crystal & case & method & remark & Ga 2p3/2 core-level shift with respect to the substrate line [eV] & initial-state part of BE(Ga 2p3/2) − BE(substrate Ga 2p3/2) [eV] & Ga 2p3/2 core-level shift from the substrate line (final-state part only) [eV] \\
\hline
amorphous InGaZnO4 bearing 6.9 OH groups per square nanometer & surface Ga atom (bonded to 4 O, and to S of the adsorbate; 2.4 Å below the adsorbate-free surface's top heavy atom) beside intact adsorbed EtSH, coverage 0.86 × 10¹⁴ cm⁻² & r2SCAN ΔSCF on r2SCAN+rVV10 geometries & its lab check passed, but had no case like this; one small patch, and a learned potential made the glass; the surface is metastable, as it has a lower form & 0.46 & 0.40 & 0.06 \\